Computed values

Crystal	Functional	Remark	Result
CCHCO* → CHC* + CO* on Rh(211)	harmonic transition-state theory on optB88-vdW//rev-vdW-DF2	the same calculation in rev-vdW-DF2 missed its lab check on barriers	log10(kf/s⁻¹) at 200 °C 9.2; log10(kf/s⁻¹) at 300 °C 9.9; log10(kf/s⁻¹) at 400 °C 10.4; log10 of the reverse rate coefficient in s⁻¹ per surface site at 300 °C, for unit coverages of the reacting species -0.4
MoO(C₆H₆)(ads) → Mo(C₆H₆)(ads) + O(ads) on the Mo(110) surface	harmonic transition-state theory on rev-vdW-DF2	this method missed its lab check on barriers; the saddle has no imaginary mode on a rigid slab; the barrier may be too low, as DFT didn't follow the whole path	log10(kf/s⁻¹) at 200 °C 3.6; log10(kf/s⁻¹) at 300 °C 5.2; log10(kf/s⁻¹) at 400 °C 6.3; log10 of the reverse rate coefficient in s⁻¹ per surface site at 300 °C, for unit coverages of the reacting species 3.7
Ru(CH₂CHCH)* → Ru* + CH₂CHCH* on the Ru(0001) surface	harmonic transition-state theory on RPBE//rev-vdW-DF2	-	log10(kf/s⁻¹) at 200 °C 8.6; log10(kf/s⁻¹) at 300 °C 9.4; log10(kf/s⁻¹) at 400 °C 9.9; log10 of the reverse rate coefficient in s⁻¹ per surface site at 300 °C, for unit coverages of the reacting species 9.4
the reaction Mo((CH3)3CN)(N(CH3)2)2* → Mo(N(CH3)2)2* + (CH3)3CN* on Si-terminated tetragonal MoSi2(112)	harmonic transition-state theory on r2SCAN+rVV10//rev-vdW-DF2	the same calculation in rev-vdW-DF2 missed its lab check on barriers; the barrier may be far too high, as the path may not begin at the reactant's lowest pose	log10(kf/s⁻¹) at 200 °C 2.6; log10(kf/s⁻¹) at 300 °C 4.4; log10(kf/s⁻¹) at 400 °C 5.7; log10 of the reverse rate coefficient in s⁻¹ per surface site at 300 °C, for unit coverages of the reacting species -3.9
Ir(CH₂CHCH₂)(CO)₂* → Ir(CO)₂* + CH₂CHCH₂* on Ir(111)	harmonic transition-state theory on RPBE//rev-vdW-DF2	-	log10(kf/s⁻¹) at 200 °C 2.7; log10(kf/s⁻¹) at 300 °C 4.5; log10(kf/s⁻¹) at 400 °C 5.8; log10 of the reverse rate coefficient in s⁻¹ per surface site at 300 °C, for unit coverages of the reacting species 3.1
SiHCH₃* → CH₃* + SiH* over Ni-terminated δ-Ni₂Si (100) (b < a < c)	harmonic transition-state theory on rev-vdW-DF2	this method missed its lab check on barriers	log10(kf/s⁻¹) at 200 °C 2.5; log10(kf/s⁻¹) at 300 °C 4.3; log10(kf/s⁻¹) at 400 °C 5.5; log10 of the reverse rate coefficient in s⁻¹ per surface site at 300 °C, for unit coverages of the reacting species 8.9
dissociation of adsorbed AlH(CH₃)Cl into adsorbed AlHCl and CH₃ on the Al-terminated Al₃Ti(110) surface	harmonic transition-state theory on rev-vdW-DF2	this method missed its lab check on barriers; the saddle is mainly another motion than the bond's breaking	log10(kf/s⁻¹) at 200 °C 6.9; log10(kf/s⁻¹) at 300 °C 7.9; log10(kf/s⁻¹) at 400 °C 8.7; log10 of the reverse rate coefficient in s⁻¹ per surface site at 300 °C, for unit coverages of the reacting species 11.1; log10 of the reactive uptake coefficient per gas-surface collision at T = 300 °C 0.0
transfer of one CH₃C(CH₂)CH₃ ligand from adsorbed Sc(CH₃C(CH₂)CH₃)Cl₂ onto the Al/Sc-terminated Al₃Sc(111) surface to leave adsorbed ScCl₂	harmonic transition-state theory on RPBE//rev-vdW-DF2	only an estimate, as no saddle converged	log10(kf/s⁻¹) at 200 °C 7.9; log10(kf/s⁻¹) at 300 °C 8.8; log10(kf/s⁻¹) at 400 °C 9.5; log10 of the reverse rate coefficient in s⁻¹ per surface site at 300 °C, for unit coverages of the reacting species 11.4